Simulation summary

Task: estimate the HSE06 on r2SCAN+rVV10 geometries result for Mg-Ti codoped zincblende AlN with 4.17% and 4.17% of the cations replaced, respectively (0 GPa, Al44Mg2Ti2N48 quasirandom supercell, single configuration) (remark: not checked against measurements).
Answer: energy relative to the wurtzite phase 66.2 meV per formula unit